Simulation summary

TaIr (100) surface [Pmma, orthorhombic], film 20.6 angstroms in thickness
functional: r²SCAN
surface energy σ: 2.41 J m-2

LaCoBC (001) surface [P4/nmm, tetragonal], film 7.7 angstroms in thickness
functional: r²SCAN
remark: doubtful: it includes the strain energy of another functional's geometry
surface energy σ: 0.80 J m-2

ZrGeO4 (110) surface [I4_1/amd, tetragonal], film 11.9 angstroms in thickness
functional: AM05
remark: doubtful: it includes the strain energy of another functional's geometry
surface energy σ: 1.06 J m-2

Ta5Pt (010) surface [Cmmm, orthorhombic], film 13.5 angstroms in thickness
functional: HSE
remark: doubtful: it includes the strain energy of another functional's geometry
surface energy σ: 3.18 J m-2

TaWCr2 [Fm-3m], (110) surface, 4.3 Å film
functional: HSE
remark: doubtful: it includes the strain energy of another functional's geometry
surface energy σ: 3.41 J m-2

MgTi2Nb (110) surface [P4/mmm, tetragonal], film 4.7 angstroms in thickness
functional: optB88-vdW
remark: doubtful: it includes the strain energy of another functional's geometry
surface energy σ: 1.64 J m-2

MgCN2 [Pnma], (010) surface, 8.1 Å film
functional: r2SCAN+rVV10
surface energy σ: 0.98 J m-2

Ba2Ir3O8 (110) surface [C2/m, monoclinic], film 5.6 angstroms in thickness
functional: HSE
remark: doubtful: it includes the strain energy of another functional's geometry
surface energy σ: 0.72 J m-2

Mn2AlSi [I4/mmm], (100) surface, 5.6 Å film
functional: AM05
remark: doubtful: it includes the strain energy of another functional's geometry
surface energy σ: 2.19 J m-2

InAl8 (001) surface [I4/mmm, tetragonal], film 8.0 angstroms in thickness
functional: r2SCAN+SOC
surface energy σ: 0.90 J m-2

Sc2RuZn2 (110) surface [I4/mmm, tetragonal], film 4.5 angstroms in thickness
functional: BEEF-vdW
remark: doubtful: it includes the strain energy of another functional's geometry
surface energy σ: 1.24 J m-2

Li2AcBS4 (100) surface [I-42m, tetragonal], film 9.5 angstroms in thickness
functional: PET-MAD-S 1.6 (machine-learned potential)
surface energy σ: 0.73 J m-2